monoclinic Cu2Sr4O7 (P21/c) was studied in r2SCAN+U, with faces that a learned potential relaxed and DFT didn't, where its 5 nm particle formation energy from slabs optimized with a machine learning potential rather than DFT equals -2.103 eV/atom.
Within r2SCAN, with faces that a learned potential relaxed and DFT didn't, orthorhombic AgAsS (Pnma) is found to have a 5 nm particle formation energy from slabs optimized with a machine learning potential rather than DFT of -0.029 eV/atom.
gahnite (zinc aluminate) was studied in r2SCAN, with faces that a learned potential relaxed and DFT didn't, where its 5 nm particle formation energy from slabs optimized with a machine learning potential rather than DFT equals -2.740 eV/atom.
Within r2SCAN+rVV10, with faces that a learned potential relaxed and DFT didn't, monoclinic CdCuAgSiSe4 (Pc) is found to have a 5 nm particle formation energy from slabs optimized with a machine learning potential rather than DFT of -0.353 eV/atom.